## monoclinic Cs₂KRbTe₆ [Cm]
r²SCAN results
ΔEf: -0.89 eV per atom

## tetragonal W₅Ta [P4/mmm]
LDA results
remark: doubtful: it includes the strain energy of another functional's geometry
ΔEf: -0.04 eV per atom

## rhombohedral ScGeSbTe₄ [R3m]
LDA results
remark: doubtful: it includes the strain energy of another functional's geometry
ΔEf: -0.46 eV per atom

## tetragonal V₂NbGa₂ [P4/mbm]
PBEsol results
ΔEf: -0.22 eV per atom

## orthorhombic Sn₂BiSbS₅ [Cmc2₁]
PET-OMat-S (machine-learned potential) results
ΔEf: -0.28 eV per atom

## tetragonal W₃S₂ [I4/mmm]
LDA results
ΔEf: -0.17 eV per atom

## orthorhombic Fe₂Pt₇ [Fmmm]
LDA results
remark: doubtful: it includes the strain energy of another functional's geometry
ΔEf: -0.13 eV per atom

## monoclinic NbMoTi₄Si₂C₈ [Pm]
HSE06 results
ΔEf: -0.06 eV per atom

## Fe3Co3Ni2 [P4mm]
MACE-MPA-0 (machine-learned potential) results
ΔEf: 0.00 eV per atom

## tetragonal CrPt₄CoP [P4/mmm]
HSE06 results
remark: doubtful: it includes the strain energy of another functional's geometry
ΔEf: -0.51 eV per atom

## tetragonal Ag₄Cl₂IBr [I4̄]
AM05 results
remark: doubtful: it includes the strain energy of another functional's geometry
ΔEf: -0.32 eV per atom

## orthorhombic YAg₃Al₂ [Cmmm]
r²SCAN results
ΔEf: -0.34 eV per atom